Computed values

Q: What does DFT-PBEsol give for a L21 Ru2FeSi(110) slab (6.3 Å film)?
A: The surface energy σ is 2.68 J/m2.

Q: What does PET-OMat-S (machine-learned potential) give for a neutral Ru-on-Sb antisite in marcasite-type RuSb2 [Pnnm] (24-atom cell, Sb-rich)?
A: The energy of formation is 3.65 eV.